Simulation summary

## reaction Ir(MeCp)(cod)* → Ir(cyclo[CCH2CH2CHCHCH2CH2CH])(MeCp)* + H* on Ir(111) precovered with 5.0 O per nm², 1.61 nm² cell, cod: 1,5-cyclooctadiene
RPBE//rev-vdW-DF2 results
remark: an adsorbate's ring lies on the surface, and has nearly left its metal
activation energy of the reverse reaction from the separately adsorbed products: 1.19 eV

## reaction of the OH⁻ anion with Si(OH)F2–OSiH3 (model compound for SiO2) that cleaves the Si–O linkage in water, 1 extra explicit H2O, etchant concentration 1 mol/L, stepwise via adduct
DLPNO-CCSD(T)/CBS//B3LYP-D4 plus ωB97M-V/SMD solvation results
remark: this method missed its lab check; with so few waters the separated reactants lie too high, so the etchant seems too reactive
G_rel of the reactant complex (RC) at 25 °C, with the infinitely separated reactants set to zero: -64.3 kJ mol⁻¹
first transition-state Gibbs energy referenced to infinitely separated reactants (silicon–oxygen bond formation and 2 hydrogen transfers, 25 °C): 4.2 kJ mol⁻¹
ΔG(separated reactants → intermediate adduct) at 25 °C: -83.2 kJ mol⁻¹
ΔG‡ of the second TS (Si–O scission with H transfer, 25 °C) measured from the separated reactants: -19.1 kJ mol⁻¹
Gibbs free energy of the product complex relative to the separated reactants at 25 °C: -71.7 kJ mol⁻¹

## the reaction Ru(PhEt)(chd)* → Ru(chd)* + PhEt* on Ru(10-15) precovered with 5.9 NH per nm², 1.69 nm² cell, PhEt: ethylbenzene, chd: 1,3-cyclohexadiene
r2SCAN+rVV10//rev-vdW-DF2 results
remark: the same calculation in rev-vdW-DF2 missed its lab check on clean surfaces' barriers; the layer rearranges into a higher form than its reference, and a lower one may exist; the search may have missed a lower arrangement of the layer; the clean surface's value is doubtful
ΔΔE_TS (covered − clean, each vs. gas phase): 3.11 eV

## ordered Hf0.5Zr0.5O2 (#7), Ga(Hf)–Ti(Hf), polar orthorhombic phase, Hf and Zr in alternate (001) planes, charge 0, spin 1/2, about C1 symmetry, nucleus: Ga with 4 O at 1.90 to 1.97 Å, part of the defect, 2.81 Å from the atom with the most spin
DD-PBE0 on HSE06 geometries results
remark: a lower, rearranged state exists
⁶⁹Ga quadrupole coupling constant: 22.9 MHz
site spin magnetisation (Voronoi-cell integration): 0.000 electrons

## α-GaN, Ta(i) center, charge state +3, free-carrier scattering neglected, defect concentration 1 × 10²⁰ cm⁻³, directionally averaged
HSE06 (partly with r2SCAN force constants) + T-matrix and Boltzmann transport results
remark: the same calculation in r2SCAN missed its lab check on dopants that give free carriers; the defect's scattering is probably a little low; rough, as a distortion around the defect is nearly unstable
lattice thermal conductivity at room temperature with defect scattering from force-constant changes only (defect mass neglected): 47.3 W/m-K

## the gas-phase oxidative addition Ir(C2H4)Cp + CH4 → IrH(C2H4)(CH3)Cp
r2SCAN-D4//ωB97X-D3(BJ) results
remark: the same calculation in ωB97M-V missed its lab check on activation energies
ΔHTS (298 K, singlet, step 2 of 2, vs. separated reactants): -33.7 kJ mol⁻¹

## amorphous Ta2O5 with 4.7 OH per nm², N atom (in C8H26HfN4; bonded to H, 2 C and Hf; donating an H bond to O; one of 2 alike) of reacted Hf(NMe2)4 (turned into C8H26HfN4 (with H2 from the slab, on O)), coverage 0.79 per nm²
HSE06 ΔSCF on r2SCAN+rVV10 geometries results
remark: not checked against measurements; one small patch, and a learned potential made the glass; the surface is metastable, as it has a lower form; other products may be lower
N 1s ΔBE (ref.: N bound to 2 C and 1 Hf in gaseous Hf[N(CH3)2]4): 1.94 eV

## amorphous indium gallium oxide with an atomic In:Ga ratio of 1:1, O atom (neighbours Ga at 1.82 Å (which has 5 O), In at 2.19 Å (5 O), In at 2.23 Å (6 O), In at 2.58 Å (7 O); 2.36 Å from the defect) at an O vacancy with one H 2.4 Å away (charge -1; as H on metal; the missing O was bonded to 1 In and 2 Ga; the metals nearest to the vacant site are Ga at 1.3 Å, In at 1.9 Å, Ga at 2.2 Å, Ga at 3.6 Å and In at 3.6 Å)
LAK ΔSCF on r2SCAN geometries results
remark: not checked against measurements; a learned potential made the glass; metals trap two of the electrons, and in HSE06 such forms are almost never as stable as charge +1; without the cell's charged background, about 0.2 eV higher per unit of positive charge
ΔBE(O 1s) relative to the O mean in the defect-free film: -0.77 eV

## bare, unpassivated (-111) surface of the monoclinic polymorph of ZrO2, C atom (bonded to 3 H and Al) of intact adsorbed AlMe2Cl, adsorption density 0.75 nm⁻²
r2SCAN ΔSCF on r2SCAN+rVV10 geometries results
remark: not checked against measurements
ΔBE(C 1s) vs. C bonded to 3 H and Al in AlMe2Cl(g): -1.62 eV
initial-state contribution to the C 1s core-level shift relative to C bonded to 3 H and Al in gaseous AlMe2Cl: -0.66 eV
C 1s CLS final-state contribution (ref. C bonded to 3 H and Al, gaseous AlMe2Cl): -0.96 eV

## reaction Ru(Me-amd)* → Ru* + Me-amd* on Al/Ru-terminated RuAl(110), Me-amd: N,N'-dimethylacetamidinate
rev-vdW-DF2 results
remark: this method puts whole depositions too far uphill
ΔrE for separately adsorbed species: 0.15 eV

## the transition state of the gas-phase silylation W(CH3)6 + SiH4 → W(SiH3)(CH3)5 + CH4, singlet path
ωB97X-D3(BJ) results
d(H–C) of the forming bond: 1.56 Å
Mayer bond order of the developing hydrogen–carbon bond: 0.27

## amorphous gallium zinc oxide with an atomic Ga:Zn ratio of 1:2, Ga atom (bonded to 4 O; 2.53 Å from the defect) at an O vacancy holding two H (charge +2; as one H on metal and a hydroxyl; the missing O was bonded to 1 Ga and 3 Zn; nearest metals Zn at 1.7 Å, Zn at 2.0 Å, Zn at 2.9 Å, Ga at 3.0 Å and Zn at 3.1 Å)
HSE06 on r2SCAN geometries results
remark: such values missed their lab check; a learned potential made the glass; includes a lasting rearrangement of the glass
⁷¹Ga quadrupolar coupling constant C_Q: 20.3 MHz

## rearranged form of amorphous SiO2 with F, one impact of a neutral 15 eV Ar atom, incident along the normal, aimed at a point 0.1 Å from the highest atom, which is F, on a line that passes 0.10 Å from F 0.8 Å above the top and 1.02 Å from Si 0.4 Å below the top, slab at 0 K, depths below the host's highest atom, negative above it
r2SCAN molecular dynamics results
remark: the total energy wasn't well conserved; one trajectory, not a mean; a learned potential made the glass
substrate kinetic energy Ek at 111.8 fs: 5.61 eV
substrate kinetic energy Ek at 153.2 fs: 5.50 eV
substrate kinetic energy Ek at 279.1 fs: 3.85 eV
substrate kinetic energy Ek at 405.1 fs: 2.91 eV
substrate kinetic energy Ek at 573.1 fs: 2.20 eV
substrate kinetic energy Ek at 699.1 fs: 1.80 eV

## reactant complex (RC) of the protolysis Hf(CH3O)(NH2)3(g) + NH3(g) → Hf(NH2)4(g) + CH3OH(g), spin multiplicity 1
ωB97X-D3(BJ) results
entropy relative to the separated reactants at 298 K and 1 bar: -136.5 J/(mol K)
sum of Hirshfeld charges on the atoms of the first reactant: -0.25 e

## wurtzite AlN (#186), Be(Al)–Y(Al), charge 0, spin 1/2, about C1 symmetry, nucleus: N with 4 Al at 1.85 to 1.90 Å, 2.83 Å from the atom with the most spin
r2SCAN on HSE06 geometries results
remark: in a test radical the isotropic part was over 25% off the all-electron value
a_iso(¹⁴N): 1.45 MHz
¹⁴N dipolar HFCC A_dip (A∥ = A_iso + 2A_dip): 1.71 MHz

## non-crystalline Hf2Si2O5N2, reaction Hf-N + H2 → Hf-H + H-N of one molecule with one Hf-N bond, post-reaction structure, single representative site, starting from Hf-N length 2.41 Å, attacked Hf coordination 5 O + 3 N, leaving N coordination 2 Si + 2 Hf, angles at N of 90, 97 and 129 deg to the bond
r2SCAN+rVV10 results
remark: a learned potential made the glass; other bonds change too; the attacked bond doesn't fully break; the search may have missed a lower form; the product is barely a minimum
net atomic charge on the attacked Hf (Bader): 2.52 e
q_Bader(leaving N): -2.01 e
Bader charge on the attacking H atom of the molecule: -0.48 e
q_Bader(transferred H): 0.35 e

## amorphous In-Ga oxide (In:Ga = 2:1), O atom (bonded to 2 In and 2 Ga; 3.59 Å from the defect) at an O vacancy (charge +2; the missing O was bonded to 2 In and 2 Ga; nearest metals In at 2.1 Å, Ga at 2.2 Å, In at 2.2 Å, Ga at 2.5 Å and Ga at 3.7 Å)
HSE06 on r2SCAN geometries results
remark: such values missed their lab check; a learned potential made the glass
NQCC C_Q for ¹⁷O: 4.25 MHz

## Al(CH3CH(CH2)CH3)(hfac) adsorbed on Al/Cu-terminated η2-CuAl(001) (axes b < c < a), hfac: hexafluoroacetylacetonate
rev-vdW-DF2 results
shortest adsorbate-to-substrate Al–Cu bond distance: 2.39 Å
shortest Al(adsorbate)–Al(surface) bond length: 2.90 Å
shortest adsorbate-to-substrate O–Al bond distance: 1.91 Å
shortest adsorbate-to-substrate C–Al bond distance: 2.17 Å
r(Al–C) within the adsorbate: 1.97 Å
longest carbon-carbon bond length in the adsorbate: 1.54 Å

## polar orthorhombic (Pca21) ZrO2 with Sc on 6.25% of the cation sites and Mo on 3.12% of the cation sites, stress-free, one quasi-random Zr29Sc2MoO64 cell, uniform polarization reversal with oxygen crossing the cation planes, through Pbcm
DFT (LDA) results
remark: not checked against measurements
polarisation switching barrier: 128.0 meV per formula unit
relative energy of the reversed state (initial state = 0, dopants not redistributed): 1.4 meV per formula unit
spontaneous polarization Ps (half the switched charge along c): 66.8 μC/cm²

## β-Si3N4(0001) covered with NH2 (6.0 nm⁻²) and NH (6.0 nm⁻²), band of the rock of CH3 bonded to O (4 modes per cell) at the reacting site after the step N-H* + Si(nPr)(OMe)3 → N-Si(nPr)(OMe)2* + MeOH, cell area 1.5 nm²
r2SCAN+rVV10 results
remark: not checked against measurements; the product may have lower forms
surface-normal component of the infrared intensity per cell: 10 km/mol

## amorphous In-Ga-Zn oxide (In:Ga:Zn = 3:2:1), In atom (bonded to 6 O; 3.61 Å from the defect) at interstitial H (charge -1; as a hydroxyl; nearest metals Ga at 2.4 Å, In at 2.7 Å, Ga at 2.8 Å, Ga at 3.0 Å and Ga at 3.0 Å)
DFT-r2SCAN results
remark: not checked against measurements; a learned potential made the glass; metals trap two of the electrons, and in HSE06 such forms are almost never as stable as charge +1; without the cell's charged background, about 0.2 eV higher per unit of positive charge; with the core hole its sign may differ
In 1s binding energy shift in the initial-state approximation, relative to the In mean in the pristine film: -0.04 eV
defect-induced initial-state shift in the In 1s binding energy of the same atom: -0.10 eV

## Ta45Al30N25 (amorphous), prepared by melt quenching, static atoms
r2SCAN + Kubo-Greenwood on PBEsol geometries results
remark: this method missed its lab check on glasses; a learned potential made the glass
residual resistivity: 234 μΩ-cm

## polar o-ZrO2 co-doped on the cation sublattice with Si (3.12%) and Ti (3.12%), 0 GPa, one Zr30SiTiO64 quasirandom supercell, spatially uniform +P to −P switching, cross-plane oxygen motion through Pbcm
DFT (LDA) results
remark: the same calculation in r2SCAN+rVV10 missed its lab check; the polar phase is strongly distorted; real films switch at far lower fields
Ec (intrinsic, max. path slope, forward): 24.8 MV/cm
homogeneous-switching coercive field from the path's steepest slope, backward: 13.7 MV/cm

## α-Al2O3 (#167), C(Al)–Ca(Al), charge -1, spin 1/2, about C1 symmetry, nucleus: Al with 6 O at 1.83 to 1.97 Å, 2.7 Å from the atom with the most spin
DD-PBE0 on HSE06 geometries results
remark: the isotropic part lacks core polarization
isotropic ²⁷Al HFCC: 31.0 MHz
²⁷Al anisotropic hyperfine constant b (A∥ = a + 2b): 2.32 MHz

## 3C-SiC, P(Si)–v(Si), most favourable atomic arrangement for each defect charge
DFT-HSE06 results
remark: the spin is unsure; not checked against measurements
ε(0/-1) − E_VBM at ΔV/V = -1.5% (hydrostatic): 1.923 eV
ε(0/-1) − E_VBM at ΔV/V = +1.5% (hydrostatic): 1.922 eV
charge transition level ε(0/-1) relative to the VBM at -2% biaxial strain in the (001) plane, most favorable defect orientation: 1.796 eV
charge transition level ε(0/-1) relative to the VBM at +2% biaxial strain in the (001) plane, most favorable defect orientation: 1.728 eV
thermodynamic transition level (0/-1) relative to the valence band maximum, uniaxial stress along [110] giving -1% strain, energetically preferred orientation: 1.829 eV
thermodynamic transition level (0/-1) relative to the valence band maximum, uniaxial stress along [110] giving +1% strain, energetically preferred orientation: 1.848 eV

## a CuInP2S6-type monolayer of CuLaP2Se6, relaxed from a polar start, dipole pointing up
HSE06 on r2SCAN+rVV10 geometries results
remark: not checked against measurements; another form is lower than the polar one
valence band maximum at the Γ point with respect to the top-surface vacuum level: -6.397 eV
CBM at K vs. vacuum (top surface): -3.926 eV

## CH3NCHC(CH2)O* dissociation to CH3NCH* and CH2CO* on the mixed Ni/Si termination of NiSi(010) (b < a < c setting)
harmonic transition-state theory on r2SCAN+rVV10//rev-vdW-DF2 results
remark: the same calculation in rev-vdW-DF2 missed its lab check on barriers
log10(k1/s⁻¹), forward step, T = 200 °C: -1.2
log10(k1/s⁻¹), forward step, T = 300 °C: 1.3
log10(k1/s⁻¹), forward step, T = 400 °C: 3.1
log10 of the reverse rate constant in s⁻¹ at 300 °C, per site at unit coverages: -0.2

## monoclinic HfO2 (#14), Ba(Hf)–H(i), M_tot = 1 μ_B at q = -2, M_tot = 0 μ_B at q = -3
DFT-r2SCAN results
remark: one charge is never the lowest (negative U); the host also self-traps holes; such values missed their lab check
emission linewidth at 0 K for hole capture by the -3 charge state: 0.43 eV

## one N atom on free-standing graphene with an O-substituted divacancy (4 rim atoms replaced), at the transition state for permeation
rev-vdW-DF2 on r2SCAN+rVV10 geometries results
remark: bonds of the sheet break open; the spin state depends on the k-mesh
net spin magnetisation: 0.00 Bohr magnetons

## initially bare amorphous InGaZnO4, then modified (O replaced by 2 Br: 0.9 per nm²), recoil ejection of ZnBr from the surface, kick along the outward normal to the group ZnBr as a whole with ligands that it shared with its neighbours, which has 2 Zn-O, 1 Zn-Br and 1 Br-Zn bonds to the surface and whose Zn lies 1.53 Å below the highest atom, 1.16 nm² cell at 0 K, one trajectory after a recoil of 12.58 eV
r2SCAN molecular dynamics results
remark: a learned potential made the glass
F_restoring on ZnBr at t = 14.11 fs: 1.9 eV/Å
F_restoring on ZnBr at t = 25.51 fs: 2.38 eV/Å
F_restoring on ZnBr at t = 39.84 fs: 2.61 eV/Å
F_restoring on ZnBr at t = 55.27 fs: 2.66 eV/Å
F_restoring on ZnBr at t = 71.54 fs: 2.8 eV/Å
F_restoring on ZnBr at t = 88.47 fs: 2.57 eV/Å

## an O vacancy near the interface of SiO2 on the polar faces of GaN, 2.8 Å into the amorphous SiO2 from interface 2, the N face, (000-1), of GaN against SiO2, total charge 0, reaction: Si-Si + H2 → Si-H + H-Si
r2SCAN+rVV10 results
remark: one path at one site in one model; not checked against measurements
forward activation energy: 1.10 eV
reverse energy barrier: 2.76 eV
reaction energy, ΔE: -1.66 eV

## added Be atom in a-SiN:H (H content 20 at.%), q = 0, mean over supercells
DFT-r2SCAN results
remark: not checked against measurements; the glass is a bond-switching model; a lower path may be missing; may be too low, as a lower state was found; the guest binds to a flaw of the glass in some cells
overall barrier to travel 10 Å from the most stable position: 2.98 eV